{"compound": "orthorhombic ZrO2", "space_group": "Pca2_1", "system": "polar orthorhombic structure with a > c > b, (110) plane sheared in the [001] direction, all other stresses relaxed to zero", "method": "DFT-r2SCAN", "remark": "this method missed its lab check; the functionals may not fail in the same way", "ideal-strength-to-shear-modulus ratio": 0.066}